Computed values

h-boron nitride, vacancy on the nitrogen sublattice (V_N), at the measured lattice, charge 0, spin 1/2, about Cs symmetry, nucleus: N with 3 B at 1.44 to 1.45 Å, 3.94 Å from the atom with the most spin, mean of 2 alike by DD-PBE0 on HSE06 geometries -> isotropic ¹⁴N hfcc 0.76 MHz, ¹⁴N anisotropic hyperfine constant b (A∥ = a + 2b) 0.25 MHz, e²Qq/h (¹⁴N) -0.10 MHz, local spin population from Voronoi analysis 0.005 electrons
hydroxylated monoclinic ZrO₂(1̄11) (bridging OH density 4.5 nm⁻²), band of the skeletal bend at Zr bonded to Cl and six O (mixed with the Hf-O stretch of O bonded to Hf and two Zr; bend of OH bonded to Hf and Zr; one mode per cell) at the reacting site after the step O-H* + HfCl4 → O-HfCl3* + HCl, A_cell = 1.3 nm² by DFT (PBEsol) (remark: such values missed their lab check in r2SCAN+rVV10; the product may have lower forms) -> wave number (harmonic) 639 cm⁻¹
one Mo atom on free-standing monolayer 1H-MoS2 with two S vacancies, one in each face and as close as they can be, at 4% biaxial tension by RPBE on r2SCAN+rVV10 geometries (remark: the same calculation in r2SCAN+rVV10 missed its lab check) -> −ΔE_ads at the most stable site, relative to the free atom 4.13 eV, transition-state energy for penetration relative to the free atom -2.64 eV, energy of the lowest-energy site referenced to the adatom on the pristine sheet -3.03 eV, energy difference between the penetration transition state and an adatom on the pristine sheet, positive if the transition state is higher -1.54 eV
oxygen-deficient Al-doped rutile TiO₂ (2 Ti-site Al and 1 O vacancy in 8 f.u.), lowest-energy configuration found, (110) film under -2% biaxial strain, space group Cm, ideal rutile axes with a ≤ b by DFT (LDA) (remark: the same calculation in r2SCAN+rVV10 missed its lab check; r2SCAN+rVV10 missed a lab check of how strain shifts anatase's soft mode; undoped rutile TiO2 comes out much too soft) -> ω_soft (E ∥ a) 271 cm⁻¹, soft TO mode frequency for E ∥ b 271 cm⁻¹, soft-mode frequency along the c axis 196 cm⁻¹, fractional soft-mode contribution to ε_ion along a 0.17, soft-mode fraction of the ionic dielectric tensor component ε_ion,bb 0.17, soft-mode fraction of the ionic dielectric constant along c 0.13
As_2O≡Ga• near Al₂O₃ on cation-terminated In₀.₅Ga₀.₅As(001), 0.5 Å into the In0.5Ga0.5As from interface 2, the lower cation-terminated (001) face of In0.5Ga0.5As against Al2O3, total charge 0, reaction: Ga• + HCl → Ga-Cl + H by RPBE (remark: one path at one site in one model; the dangling bond's spin starts on another atom; the released atom ends up bonded, not free; not checked against measurements) -> initial-state energy relative to the isolated neutral dangling bond and gas-phase HCl 0.93 eV, transition-state energy, ETS, with the bare neutral dangling bond and HCl in the gas phase as the energy zero 1.03 eV, reaction energy at infinite separation of reactants and products 1.32 eV
non-crystalline In-Ga oxide of metal composition In:Ga = 3:1, O atom (bonded to 4 In at 2.12 to 2.22 Å), defect-free, melt-quenched sample 3 by r2SCAN with semicore states (remark: such values missed their lab check; a learned potential made the glass; the sign means little, as η is near 1) -> NQCC C_Q for ¹⁷O 2.45 MHz
interstitial nitrogen within the layer of free-standing single-layer 2H-MoTe₂ by hybrid DFT (HSE06) (remark: the same atoms are lower as another defect; such sites, shapes and spins missed their lab check) -> net spin magnetic moment (q = +1) 0.0 Bohr magnetons, distance from N to the nearest Mo atom, charge state q = +1 2.11 angstrom, QB(N) at q = +1 -1.09 e, net spin magnetic moment (q = 0) 1 Bohr magnetons, distance from N to the nearest Mo atom, charge state q = 0 2.09 angstrom, QB(N) at q = 0 -1.14 e
the gas-phase dissociative ionization e⁻ + SiMe(NH2) → SiMe + NH2⁺ + 2 e⁻ by B2GP-PLYP-D3(BJ)//ωB97X-D3(BJ) (remark: not checked against measurements) -> thermochemical reaction threshold ΔE(0 K) 15.55 eV
interstitial H in amorphous In-Ga-Zn oxide (In:Ga:Zn = 2:3:1), 174-atom sample no. 3 by HSE06 + transition-state theory with r2SCAN prefactors (remark: a learned potential made the glass; the activation energy is too high, to judge by measurements) -> common logarithm of the defect's diffusion coefficient in cm² s⁻¹, charge state +1, 100 °C -16.9, common logarithm of the defect's diffusion coefficient in cm² s⁻¹, charge state +1, 200 °C -13.7, common logarithm of the defect's diffusion coefficient in cm² s⁻¹, charge state +1, 300 °C -11.6, common logarithm of the defect's diffusion coefficient in cm² s⁻¹, charge state +1, 400 °C -10.1
cleavage of the Si–O bond by aqueous HF₂⁻ in the Si(OH)F₂-OSiH₃ cluster model of SiO₂, 1 further explicit water, etchant at 1 mol/L, associative path by LC-ωPBE-D3(BJ)/SMD//B3LYP-D4 (remark: this method missed its lab check; with so few waters the separated reactants lie too high, so the etchant seems too reactive) -> Gibbs free energy of activation ΔG‡ at 25 °C for the greatest climb from the reactants or any previously reached minimum 41.8 kJ mol⁻¹, log10 of the Eyring rate constant per bond (s⁻¹) at 25 °C and 1 M etchant 5.5
hafnium dioxide (HfO₂), primary Hf recoil, monoclinic baddeleyite structure, axes a < b < c, β = 99°, bonded to 7 O, 192-atom cell at 0 K, kicked along [1 0.27 -0.19], 39° from pointing at a bonded neighbour, on a line that passes 0.9 Å from the O atom 4.3 Å ahead, one trajectory after a recoil of 11.9 eV by r2SCAN molecular dynamics (remark: may be off, as a trajectory didn't conserve energy well) -> E_pot(t = 8.04 fs) − E_pot(perfect crystal) 0.99 eV, E_pot(t = 14.78 fs) − E_pot(perfect crystal) 2.49 eV, E_pot(t = 18.45 fs) − E_pot(perfect crystal) 3.30 eV, E_pot(t = 29.7 fs) − E_pot(perfect crystal) 5.67 eV, E_pot(t = 40.95 fs) − E_pot(perfect crystal) 6.84 eV, E_pot(t = 63.45 fs) − E_pot(perfect crystal) 7.96 eV
wurtzite gallium(III) nitride (P6₃mc), nickel on the gallium site (Ni_Ga), charge 0, spin 3/2, about C3v symmetry, nucleus: Ga with 4 N at 1.94 to 1.96 Å, 3.17 Å from the atom with the most spin, mean of 3 alike, the higher in isotropic coupling's size of 2 such by hybrid DFT (HSE06) (remark: the isotropic part lacks core polarization) -> gallium-69 contact hyperfine constant -3.98 MHz, ⁶⁹Ga anisotropic hyperfine parameter b (A∥ = a + 2b) 1.00 MHz